tetragonal ZrNbGe₂Sb₂ (space group P4mm, tetragonal)
functional: DFT (r2SCAN)
unscreened Drude plasma energy: 3.15 eV
lowest of the three principal unscreened plasma energies: 1.66 eV
lowest plasmon energy ħω_pl: 17.96 eV
solar absorptivity of the opaque material: 50 %
daylight transmission at 10 nm thickness: 17 %
spectral width of the indefinite-permittivity range: 0.00 eV

monoclinic Rb₂Te₂Se₃ (space group C2/m, monoclinic)
functional: r2SCAN+rVV10
unscreened Drude plasma energy: 3.12 eV
lowest of the three principal unscreened plasma energies: 0.38 eV
lowest plasmon energy ħω_pl: 2.97 eV
interband transition threshold: 0.31 eV
width Δ(ħω) of the transparency band above the plasmon: 0.00 eV
solar absorptivity of the opaque material: 58 %

tetragonal Ti₄Fe₅Zn (space group P4/mmm, tetragonal)
functional: DFT (r2SCAN)
unscreened Drude plasma energy: 4.41 eV
lowest of the three principal unscreened plasma energies: 4.24 eV
lowest plasmon energy ħω_pl: 15.31 eV
solar absorptivity of the opaque material: 42 %
daylight transmission at 10 nm thickness: 25 %
spectral width of the indefinite-permittivity range: 0.00 eV

tetragonal BaAgAu₂Si (space group P4/mmm, tetragonal)
functional: DFT (r2SCAN)
unscreened Drude plasma energy: 5.85 eV
lowest of the three principal unscreened plasma energies: 3.63 eV
lowest plasmon energy ħω_pl: 10.74 eV
plasmonic quality factor −ε_1/ε_2 at 633 nm: 0.06
solar absorptivity of the opaque material: 44 %
daylight transmission at 10 nm thickness: 40 %

monoclinic Sr₃Au₄Al₂ (space group C2/m, monoclinic)
functional: DFT (r2SCAN)
unscreened Drude plasma energy: 3.32 eV
lowest of the three principal unscreened plasma energies: 2.54 eV
lowest plasmon energy ħω_pl: 8.43 eV
plasmonic quality factor −ε_1/ε_2 at 633 nm: 0.45
solar absorptivity of the opaque material: 38 %
daylight transmission at 10 nm thickness: 35 %

ZrCo2GaAl4 (space group I4/mmm)
functional: DFT (r2SCAN)
unscreened Drude plasma energy: 3.25 eV
lowest of the three principal unscreened plasma energies: 2.13 eV
lowest plasmon energy ħω_pl: 17.39 eV
solar absorptivity of the opaque material: 48 %
daylight transmission at 10 nm thickness: 24 %
spectral width of the indefinite-permittivity range: 0.00 eV

tetragonal Ba₄Zn₄N (space group I4/mmm, tetragonal)
functional: DFT (r2SCAN)
unscreened Drude plasma energy: 4.03 eV
lowest of the three principal unscreened plasma energies: 3.83 eV
lowest plasmon energy ħω_pl: 8.91 eV
plasmonic quality factor −ε_1/ε_2 at 633 nm: 0.12
solar absorptivity of the opaque material: 49 %
daylight transmission at 10 nm thickness: 51 %

YScCu2Ga2 (space group P-3m1)
functional: DFT (r2SCAN)
unscreened Drude plasma energy: 4.05 eV
lowest of the three principal unscreened plasma energies: 3.88 eV
lowest plasmon energy ħω_pl: 13.76 eV
plasmonic quality factor −ε_1/ε_2 at 633 nm: 0.50
solar absorptivity of the opaque material: 44 %
daylight transmission at 10 nm thickness: 40 %

orthorhombic MgGa₅ (space group Cmmm, orthorhombic)
functional: DFT (r2SCAN)
unscreened Drude plasma energy: 9.54 eV
lowest of the three principal unscreened plasma energies: 8.87 eV
lowest plasmon energy ħω_pl: 13.67 eV
plasmonic quality factor −ε_1/ε_2 at 633 nm: 2.5
solar absorptivity of the opaque material: 10 %
daylight transmission at 10 nm thickness: 9 %

rhombohedral Pd₂Zn₃ (space group R-3m, rhombohedral)
functional: DFT (r2SCAN)
unscreened Drude plasma energy: 6.57 eV
lowest of the three principal unscreened plasma energies: 4.89 eV
lowest plasmon energy ħω_pl: 12.91 eV
plasmonic quality factor −ε_1/ε_2 at 633 nm: 0.77
solar absorptivity of the opaque material: 32 %
daylight transmission at 10 nm thickness: 34 %

monoclinic Mg₆Ga₅ (space group C2/m, monoclinic)
functional: DFT (r2SCAN)
unscreened Drude plasma energy: 5.94 eV
lowest of the three principal unscreened plasma energies: 5.29 eV
lowest plasmon energy ħω_pl: 12.68 eV
plasmonic quality factor −ε_1/ε_2 at 633 nm: 0.91
solar absorptivity of the opaque material: 20 %
daylight transmission at 10 nm thickness: 13 %

cubic Zr₆In₂H (space group Fm-3m, cubic)
functional: DFT (r2SCAN)
unscreened Drude plasma energy: 2.95 eV
lowest plasmon energy ħω_pl: 15.73 eV
solar absorptivity of the opaque material: 41 %
daylight transmission at 10 nm thickness: 24 %
⟨ε_2^inter⟩ (800–2500 nm): 47

tetragonal Rh₅Cu₂SiB₂ (space group P4/mbm, tetragonal)
functional: DFT (r2SCAN)
unscreened Drude plasma energy: 4.02 eV
lowest of the three principal unscreened plasma energies: 2.71 eV
lowest plasmon energy ħω_pl: 21.65 eV
solar absorptivity of the opaque material: 42 %
daylight transmission at 10 nm thickness: 27 %
spectral width of the indefinite-permittivity range: 0.00 eV

orthorhombic La₄Rh₃Ga (space group Pmm2, orthorhombic)
functional: DFT (r2SCAN)
unscreened Drude plasma energy: 3.01 eV
lowest of the three principal unscreened plasma energies: 2.28 eV
lowest plasmon energy ħω_pl: 11.14 eV
solar absorptivity of the opaque material: 42 %
daylight transmission at 10 nm thickness: 22 %
spectral width of the indefinite-permittivity range: 0.00 eV

tetragonal La₂NiCu₃Sn₄ (space group P-4m2, tetragonal)
functional: DFT (r2SCAN)
unscreened Drude plasma energy: 4.25 eV
lowest of the three principal unscreened plasma energies: 3.15 eV
lowest plasmon energy ħω_pl: 13.18 eV
plasmonic quality factor −ε_1/ε_2 at 633 nm: 0.07
solar absorptivity of the opaque material: 42 %
daylight transmission at 10 nm thickness: 28 %

monoclinic ZrTi₂Pd₈ (space group C2/m, monoclinic)
functional: DFT (r2SCAN)
unscreened Drude plasma energy: 2.88 eV
lowest of the three principal unscreened plasma energies: 2.59 eV
lowest plasmon energy ħω_pl: 9.74 eV
solar absorptivity of the opaque material: 44 %
daylight transmission at 10 nm thickness: 18 %
spectral width of the indefinite-permittivity range: 0.00 eV

pyrochlore ytterbium ruthenate
functional: DFT (r2SCAN)
unscreened Drude plasma energy: 0.79 eV
solar absorptivity of the opaque material: 75 %
daylight transmission at 10 nm thickness: 62 %
⟨ε_2^inter⟩ (800–2500 nm): 4.1

monoclinic Y₂Ir₂In (space group C2/c, monoclinic)
functional: DFT (r2SCAN)
unscreened Drude plasma energy: 2.72 eV
lowest of the three principal unscreened plasma energies: 2.23 eV
lowest plasmon energy ħω_pl: 12.71 eV
solar absorptivity of the opaque material: 48 %
daylight transmission at 10 nm thickness: 25 %
spectral width of the indefinite-permittivity range: 0.00 eV

hexagonal Ba₂NiCuAs₂ (space group P-6m2, hexagonal)
functional: DFT (r2SCAN)
unscreened Drude plasma energy: 2.91 eV
lowest of the three principal unscreened plasma energies: 0.25 eV
lowest plasmon energy ħω_pl: 11.26 eV
solar absorptivity of the opaque material: 61 %
daylight transmission at 10 nm thickness: 45 %
spectral width of the indefinite-permittivity range: 0.32 eV

NbMoIr2 (space group P4/mmm)
functional: DFT (r2SCAN)
unscreened Drude plasma energy: 7.70 eV
lowest of the three principal unscreened plasma energies: 7.57 eV
lowest plasmon energy ħω_pl: 13.35 eV
solar absorptivity of the opaque material: 35 %
daylight transmission at 10 nm thickness: 14 %
spectral width of the indefinite-permittivity range: 0.00 eV

SrMgPdAg (space group R3m)
functional: DFT (r2SCAN)
unscreened Drude plasma energy: 5.16 eV
lowest of the three principal unscreened plasma energies: 4.09 eV
lowest plasmon energy ħω_pl: 5.27 eV
plasmonic quality factor −ε_1/ε_2 at 633 nm: 1.5
solar absorptivity of the opaque material: 30 %
daylight transmission at 10 nm thickness: 54 %

hexagonal Ti₄AuAlN₂ (space group P-6m2, hexagonal)
functional: DFT (r2SCAN)
unscreened Drude plasma energy: 2.66 eV
lowest of the three principal unscreened plasma energies: 2.22 eV
lowest plasmon energy ħω_pl: 14.19 eV
solar absorptivity of the opaque material: 42 %
daylight transmission at 10 nm thickness: 23 %
spectral width of the indefinite-permittivity range: 0.00 eV

SrCaSi4 (space group P-3m1)
functional: DFT (r2SCAN)
unscreened Drude plasma energy: 2.98 eV
lowest of the three principal unscreened plasma energies: 2.42 eV
lowest plasmon energy ħω_pl: 13.98 eV
interband transition threshold: 0.60 eV
solar absorptivity of the opaque material: 60 %
daylight transmission at 10 nm thickness: 29 %

orthorhombic Pd₈Bi₄S (space group Pmm2, orthorhombic)
functional: DFT (r2SCAN)
unscreened Drude plasma energy: 3.49 eV
lowest of the three principal unscreened plasma energies: 1.79 eV
lowest plasmon energy ħω_pl: 13.91 eV
plasmonic quality factor −ε_1/ε_2 at 633 nm: 0.29
solar absorptivity of the opaque material: 36 %
daylight transmission at 10 nm thickness: 23 %

tetragonal V₅Mo₄Au (space group P4/mmm, tetragonal)
functional: DFT (r2SCAN)
unscreened Drude plasma energy: 4.53 eV
lowest of the three principal unscreened plasma energies: 3.45 eV
lowest plasmon energy ħω_pl: 11.45 eV
plasmonic quality factor −ε_1/ε_2 at 633 nm: 0.10
solar absorptivity of the opaque material: 34 %
daylight transmission at 10 nm thickness: 16 %

MgHf2Ru5B2 (space group P4/mbm)
functional: DFT (r2SCAN)
unscreened Drude plasma energy: 3.60 eV
lowest of the three principal unscreened plasma energies: 2.71 eV
lowest plasmon energy ħω_pl: 22.07 eV
solar absorptivity of the opaque material: 44 %
daylight transmission at 10 nm thickness: 28 %
spectral width of the indefinite-permittivity range: 0.00 eV

Au5ZnSb (space group P4/mmm)
functional: DFT (r2SCAN)
unscreened Drude plasma energy: 7.00 eV
lowest of the three principal unscreened plasma energies: 6.80 eV
plasmonic quality factor −ε_1/ε_2 at 633 nm: 1.3
solar absorptivity of the opaque material: 21 %
daylight transmission at 10 nm thickness: 29 %
spectral width of the indefinite-permittivity range: 0.00 eV

tetragonal NiGaAl₄ (space group I4₁/amd, tetragonal)
functional: DFT (r2SCAN)
unscreened Drude plasma energy: 5.71 eV
lowest plasmon energy ħω_pl: 15.78 eV
solar absorptivity of the opaque material: 42 %
daylight transmission at 10 nm thickness: 17 %
spectral width of the indefinite-permittivity range: 0.00 eV
⟨ε_2^inter⟩ (800–2500 nm): 16

orthorhombic La₄Pd₃Si (space group Pmm2, orthorhombic)
functional: DFT (r2SCAN)
unscreened Drude plasma energy: 3.02 eV
lowest of the three principal unscreened plasma energies: 1.54 eV
lowest plasmon energy ħω_pl: 11.58 eV
plasmonic quality factor −ε_1/ε_2 at 633 nm: 0.14
solar absorptivity of the opaque material: 45 %
daylight transmission at 10 nm thickness: 31 %

tetragonal ScTa₄Mn₅ (space group P4/mmm, tetragonal)
functional: DFT (r2SCAN)
unscreened Drude plasma energy: 3.63 eV
lowest of the three principal unscreened plasma energies: 1.82 eV
lowest plasmon energy ħω_pl: 20.50 eV
solar absorptivity of the opaque material: 44 %
daylight transmission at 10 nm thickness: 18 %
spectral width of the indefinite-permittivity range: 0.00 eV

Ti3FeRh2 (space group Cmmm)
functional: DFT (r2SCAN)
unscreened Drude plasma energy: 4.45 eV
lowest of the three principal unscreened plasma energies: 3.88 eV
lowest plasmon energy ħω_pl: 12.31 eV
solar absorptivity of the opaque material: 43 %
daylight transmission at 10 nm thickness: 22 %
spectral width of the indefinite-permittivity range: 0.00 eV

hexagonal Cu₆ZnSi (space group P-6m2, hexagonal)
functional: DFT (r2SCAN)
unscreened Drude plasma energy: 6.99 eV
lowest of the three principal unscreened plasma energies: 6.37 eV
lowest plasmon energy ħω_pl: 14.00 eV
plasmonic quality factor −ε_1/ε_2 at 633 nm: 1.6
solar absorptivity of the opaque material: 25 %
daylight transmission at 10 nm thickness: 36 %